DFT results

r2SCAN molecular dynamics run on hydroxylated monoclinic HfO2(001), with 7.6 bridging OH per nm², then modified (OH replaced by Cl: 1.9 per nm²), recoil ejection of HfCl from the surface, kick along the outward normal to the group HfCl as a whole, which has 5 Hf-O bonds to the surface and whose Hf lies 2.25 Å below the highest atom, 1.06 nm² cell at 0 K, one trajectory after a recoil of 20.37 eV, the departing fragment being the kicked atoms with any ligands that hung on them, less any that have broken away (remark: may be off, as the trajectory didn't conserve energy well) finished: local magnetic moment of the ejected fragment (atomic spheres) at 119.05 fs = 0.00 μ_B, local magnetic moment of the ejected fragment (atomic spheres) at 146.44 fs = 0.00 μ_B, local magnetic moment of the ejected fragment (atomic spheres) at 177.94 fs = 0.00 μ_B, local magnetic moment of the ejected fragment (atomic spheres) at 209.44 fs = 0.00 μ_B, local magnetic moment of the ejected fragment (atomic spheres) at 237.94 fs = 0.00 μ_B, local magnetic moment of the ejected fragment (atomic spheres) at 267.94 fs = 0.00 μ_B
r2SCAN molecular dynamics run on originally bare wurtzite ZnO(101̄0) on which O has been replaced by 2 F at 6.0 per nm², recoil ejection of ZnF from the surface, kick along the outward normal to the group ZnF as a whole with ligands that it shared with its neighbours, which has 1 Zn-O, 2 Zn-F and 1 F-Zn bonds to the surface and whose Zn lies 0.75 Å below the highest atom, 1.34 nm² cell at 0 K, one trajectory after a recoil of 12.09 eV, the departing fragment being the kicked atoms with any ligands that hung on them, less any that have broken away (remark: may be off, as the trajectory didn't conserve energy well) finished: local magnetic moment of the ejected fragment (atomic spheres) at 95.9 fs = 0.00 μ_B, local magnetic moment of the ejected fragment (atomic spheres) at 121.77 fs = 0.00 μ_B, local magnetic moment of the ejected fragment (atomic spheres) at 156.18 fs = 0.00 μ_B
r2SCAN molecular dynamics run on N-modified Mo(110) (3.6 N nm⁻² added to the bare surface), recoil ejection of MoN from the surface, kick along the outward normal to the group MoN as a whole with ligands that it shared with its neighbours, which has 10 Mo-Mo and 2 N-Mo bonds to the surface and whose Mo lies 1.08 Å below the highest atom, 0.84 nm² cell at 0 K, one trajectory after a recoil of 10.93 eV, the departing fragment being the kicked atoms with any ligands that hung on them, less any that have broken away finished: local magnetic moment of the ejected fragment (atomic spheres) at 134.97 fs = 4.20 μ_B, local magnetic moment of the ejected fragment (atomic spheres) at 199.18 fs = 4.53 μ_B, local magnetic moment of the ejected fragment (atomic spheres) at 232.86 fs = 4.55 μ_B